Mg2RhAl in P63/mmc by PET-OMat-S (machine-learned potential) => polycrystalline shear modulus in the Voigt-Reuss-Hill approximation 37.85 GPa, polycrystalline Young's modulus (Hill) 98.54 GPa, elastic modulus C11 149.8 GPa, elastic modulus C12 81.47 GPa, elastic modulus C13 55.46 GPa, elastic modulus C33 94.32 GPa
V₄C₂SnGe in P-6m2 by GGA-PBEsol => polycrystalline shear modulus in the Voigt-Reuss-Hill approximation 100.6 GPa, polycrystalline Young's modulus (Hill) 255.4 GPa, elastic modulus C11 303.6 GPa, elastic modulus C12 118.0 GPa, elastic modulus C13 129.6 GPa, elastic modulus C33 301.4 GPa
Na₂GaI₃ in C2/c by MACE-MPA-0 (machine-learned potential) => polycrystalline shear modulus in the Voigt-Reuss-Hill approximation 7.57 GPa, polycrystalline Young's modulus (Hill) 19.67 GPa, highest Gamma-point phonon wavenumber of the calculated cell 137.8 1/cm, relative energy E_rel (reference: Immm ordering) -0.284 meV/atom, VRH Poisson's ratio 0.299, longitudinal sound velocity vl (polycrystalline) 2.627 km s⁻¹
manganese sulfide (MnS) in P4₂/mnm by PET-OMat-S (machine-learned potential) (remark: not the ground state) => polycrystalline shear modulus in the Voigt-Reuss-Hill approximation 16.59 GPa, polycrystalline Young's modulus (Hill) 44.79 GPa, elastic modulus C11 75.32 GPa, elastic modulus C12 20.81 GPa, elastic modulus C13 45.01 GPa, elastic modulus C33 94.07 GPa
Ca₃Al₂In₄ in C2/m by PET-OMAD-S (machine-learned potential) => polycrystalline shear modulus in the Voigt-Reuss-Hill approximation 29.35 GPa, polycrystalline Young's modulus (Hill) 72.00 GPa, VRH Poisson's ratio 0.227, longitudinal sound velocity vl (polycrystalline) 4.165 km s⁻¹, transverse sound velocity vt of the polycrystalline aggregate 2.477 km s⁻¹, Debye temperature from elastic wave velocities 281.4 K
NaScTi2O6 in R3 by GGA-PBEsol => polycrystalline shear modulus in the Voigt-Reuss-Hill approximation 68.71 GPa, polycrystalline Young's modulus (Hill) 179.0 GPa, elastic modulus C11 296.9 GPa, elastic modulus C12 132.2 GPa, elastic modulus C13 81.31 GPa
Ag₂SiTe₃ in Imm2 by PET-MAD-S 1.6 (machine-learned potential) => polycrystalline shear modulus in the Voigt-Reuss-Hill approximation 13.94 GPa, polycrystalline Young's modulus (Hill) 37.92 GPa, VRH Poisson's ratio 0.360, longitudinal sound velocity vl (polycrystalline) 3.353 km s⁻¹, transverse sound velocity vt of the polycrystalline aggregate 1.568 km s⁻¹, Debye temperature from elastic wave velocities 168.1 K
Mg5Cd in Amm2 by PET-OMAD-S (machine-learned potential) => polycrystalline shear modulus in the Voigt-Reuss-Hill approximation 18.92 GPa, polycrystalline Young's modulus (Hill) 48.80 GPa, VRH Poisson's ratio 0.290, longitudinal sound velocity vl (polycrystalline) 4.629 km s⁻¹, transverse sound velocity vt of the polycrystalline aggregate 2.517 km s⁻¹, Debye temperature from elastic wave velocities 299.8 K